DFT results

Formula	Symmetry	Method	Volume [Å³/atom]
copper molybdenum oxide (Cu2MoO5)	P21/c	r²SCAN+U	13.4
yttrium copper aluminum phosphide (YCuAlP)	P21/m	r²SCAN+rVV10	17.9
magnesium scandium vanadium nitride (MgSc6VN8)	Fm-3m	r2SCAN	10.9
Sc2Te2S	C2/m	r²SCAN+rVV10	26.4
GeNbSbO5	P21/c	r²SCAN+rVV10	14.3
Ti-Ni-Bi compound Ti2Ni3Bi3	P21/m	r²SCAN+rVV10	19.6
tin tungsten oxide (SnWO5)	P21	r²SCAN+rVV10	11.9
silver scandium zirconium telluride (Ag3ScZrTe5)	P21/m	r²SCAN+rVV10	26.8
Mn2Co	Imma	r2SCAN	12.6
dinickel germanide	P63/mmc	r2SCAN	11.5
yttrium boride (Y4B3)	Cmcm	r2SCAN	20.4
iron fluoride (Fe2F5)	P-1	r²SCAN+U	13.2